First-principles data

[HSE] indium monochloride (InCl), (001) surface slab, ca. 9 Å thick: theoretical energy gap = 2.28 eV